{"formula": "Hg2SeS", "sg": "No. 115", "xc": "DFT-r2SCAN", "best-axis power factor S²σ at optimal hole doping at room temperature for a relaxation time of 10 fs [μW/(cm K²)]": 11.5, "transport effective mass of holes for p = 10²⁰ cm⁻³ at room temperature [m_0]": 0.76, "two-signed thermoelectric power at room temperature [μV/K]": -49, "p-type Fermi surface complexity factor Nv*K* at 10²⁰ cm⁻³ and 300 K": 2.7, "thermopower of the undoped material at room temperature agreed on by both scattering models [μV/K]": -50}